Calculated properties

formula & symmetry & system & theory & remark & result \\
\hline
AgCdF3 & Pm-3m & - & PBEsol & doubtful & directionally averaged hole effective mass (harmonic mean) 0.932 m0 \\
InB2N3 & P63/m, hexagonal & at 1 GPa & vdW-DF2 & - & directionally averaged hole effective mass (harmonic mean) 1.534 m0 \\
In2Al4P5Sb & P3m1, trigonal & - & SCAN+rVV10 & - & directionally averaged hole effective mass (harmonic mean) 0.280 m0 \\
SrMg3PbN4 & P-1 & P1 order with 27% unlike pairs & SCAN & doubtful & directionally averaged hole effective mass (harmonic mean) 0.704 m0 \\
Pb3Sc2O6 & I4/mmm, tetragonal & - & PBEsol & - & directionally averaged hole effective mass (harmonic mean) 0.845 m0 \\
urea phase IV (CH4N2O) & - & at 1 GPa & TASK & - & directionally averaged hole effective mass (harmonic mean) 3.999 m0 \\
SrSnO3 & Imma, orthorhombic & +2% biaxial strain in the (100) plane & mBJ & doubtful & directionally averaged hole effective mass (harmonic mean) 1.661 m0 \\
Ca2SnSiP4 & I-4, tetragonal & on the lattice of Cd2SnSiP4 & HSE06 & doubtful & directionally averaged hole effective mass (harmonic mean) 1.576 m0 \\
C6H4BrNO3 & P21/c, monoclinic & at 1 GPa & r2SCAN+rVV10 & - & directionally averaged hole effective mass (harmonic mean) 1.210 m0 \\
Hf2N2O & C2/m, monoclinic & +2% biaxial strain in the (001) plane & PBEsol & - & directionally averaged hole effective mass (harmonic mean) 0.877 m0; elastic strain energy 11.48 meV atom⁻¹; direction-averaged in-plane stress σip (positive for tension) 7.872 GPa \\
C9H4ClN3S2 & P21/c, monoclinic & - & mTASK & - & directionally averaged hole effective mass (harmonic mean) 4.070 m0 \\
C2H18CdN2O12S2 & P-1, triclinic & -0.8% biaxial strain in the (001) plane & r2SCAN+D3(BJ) & doubtful: the cell isn't fully relaxed & directionally averaged hole effective mass (harmonic mean) 3.589 m0; elastic strain energy 0.294 meV atom⁻¹; direction-averaged in-plane stress σip (positive for tension) -0.684 GPa \\